EAM (force field) predicts that orthorhombic Mo3Ta in Immm, No. 71 (+1% uniaxial strain along [001]) has a total energy per atom referenced to zero strain of 1.388 meV atom⁻¹ and a uniaxial stress (+ tensile, − compressive) of 2.769 GPa.